First-principles data

According to r2SCAN+U, AgCoInF6 [P-31c] (at 300 K) has a lattice thermal conductivity of 1.4 W/(m K), an isotopically pure lattice thermal conductivity of 1.4 W/(m K), a lattice thermal conductivity in 100 nm grains of 1.2 W/(m K), a lattice thermal diffusivity of 0.56 mm²/s, an isochoric heat capacity of 2.47 MJ/(m³ K) and a heat capacity weighted anharmonic linewidth percent of frequency of 5.0.
At the r2SCAN+rVV10 and r2SCAN level, Cd$_2$SnSiAs$_4$ [I$\bar{4}$, #82] shows a largest longitudinal e of 0.09 C/m², a largest longitudinal d of 1.1 pC/N, a largest shear d of 3.5 pC/N, a size of hydrostatic d of 0.0 pC/N, a largest longitudinal g of 8.2 mV m/N and a largest thickness coupling k2 of 0.0 %.